Computed values

| Crystal | Space group | Functional | Result |
|---|---|---|---|
| V2Mn3Ge | Immm, #71 | r²SCAN | shear elastic modulus 74 GPa; E 181 GPa |
| NiAs-type RhBi | P63/mmc | isotropic Eliashberg theory in PBEsol, with spin-orbit coupling | isotropic Eliashberg T_c with SOC 4.3 K |
| Hf5MoN6 | C2/m, #12 | r²SCAN | shear elastic modulus 148 GPa; E 379 GPa |
| Sn5Ge4 | P-3m1, #164 | r²SCAN | net magnetic moment μ 0.00 Bohr magnetons per atom |